{"compound": "Mo3Ti(010)", "space_group": "Cmmm", "system": "9.0 Å film", "method": "DFT-LDA", "remark": "doubtful: it includes the strain energy of another functional's geometry", "surface energy σ [J/m²]": 3.0}
{"compound": "YF3(0001)", "space_group": "P-3c1", "system": "3.5 Å film", "method": "r²SCAN+SOC", "surface energy σ [J/m²]": 0.6}
{"compound": "GaBa4O(110)", "space_group": "Pmn21", "system": "12.4 Å film", "method": "DFT (PBEsol)", "surface energy σ [J/m²]": 0.4}
{"compound": "AgBi3O4Br2", "space_group": "Amm2", "system": "(110) surface, 5.9 Å film", "method": "r2SCAN meta-GGA", "remark": "doubtful: it includes the strain energy of another functional's geometry", "surface energy σ [J/m²]": 0.6}
{"compound": "YAl", "space_group": "Pm-3m", "system": "(110) surface, 12.6 Å film", "method": "r2SCAN meta-GGA", "surface energy σ [J/m²]": 1.2}
{"compound": "CoFe8(110)", "space_group": "I4/mmm", "system": "11.9 Å film", "method": "MEAM (force field)", "surface energy σ [J/m²]": 2.4}
{"compound": "Rb2Ni3S4", "space_group": "Fmmm", "system": "(110) surface, 7.5 Å film", "method": "MACE-MPA-0 (machine-learned potential)", "surface energy σ [J/m²]": 0.7}
{"compound": "ZrNiSi", "space_group": "I4/mmm", "system": "(001) surface, 19.4 Å film", "method": "DFT (PBEsol)", "surface energy σ [J/m²]": 2.0}
{"compound": "Al2BPAs2(11-20)", "space_group": "P3m1", "system": "5.6 Å film", "method": "vdW-DF", "remark": "doubtful: it includes the strain energy of another functional's geometry", "surface energy σ [J/m²]": 0.5}
{"compound": "BiCa2F(100)", "space_group": "P21/c", "system": "8.8 Å film", "method": "BEEF-vdW", "remark": "doubtful: it includes the strain energy of another functional's geometry", "surface energy σ [J/m²]": 0.5}
{"compound": "Al2NP", "space_group": "Cm", "system": "(010) surface, 5.2 Å film", "method": "r²SCAN+D4", "surface energy σ [J/m²]": 1.4}
{"compound": "Sc3Te2Se2(110)", "space_group": "C2/m", "system": "7.4 Å film", "method": "r2SCAN meta-GGA", "surface energy σ [J/m²]": 0.7}
{"compound": "SnTaSe2(11-20)", "space_group": "P-6m2", "system": "10.2 Å film", "method": "r²SCAN+SOC", "surface energy σ [J/m²]": 0.8}
{"compound": "NbTa6(100)", "space_group": "C2/m", "system": "10.3 Å film", "method": "HSE06 hybrid DFT", "remark": "doubtful: it includes the strain energy of another functional's geometry", "surface energy σ [J/m²]": 2.7}
{"compound": "ZnYMgCa(110)", "space_group": "F-43m", "system": "5.2 Å film", "method": "SevenNet-l3i5 (machine-learned potential)", "surface energy σ [J/m²]": 0.4}
{"compound": "AgTeF6(110)", "space_group": "Fm-3m", "system": "9.1 Å film", "method": "DFT (PBEsol)", "surface energy σ [J/m²]": 0.2}